Computed values

r²SCAN gives Ir1 La6 Rh2 Ru1 in R3 a mean Bader effective charge QB of La of 1.16 e, a mean Bader effective charge QB of Ru of -1.73 e, a mean Bader effective charge QB of Rh of -1.65 e and a mean Bader effective charge QB of Ir of -1.90 e. r²SCAN predicts that Fe2 Ir1 Pt1 in P4/mmm has a mean Bader effective charge QB of Fe of 0.80 e, a mean Bader effective charge QB of Ir of -0.81 e and a mean Bader effective charge QB of Pt of -0.79 e. r²SCAN+rVV10 predicts that Bi3 Ge1 Pt2 in Pm has a mean Bader effective charge QB of Pt of -0.87 e, a mean Bader effective charge QB of Ge of 0.42 e and a mean Bader effective charge QB of Bi of 0.44 e. r²SCAN predicts that scheelite-type CaZnF4 has a mean Bader effective charge QB of Ca of 1.70 e, a mean Bader effective charge QB of Zn of 1.50 e and a mean Bader effective charge QB of F of -0.80 e.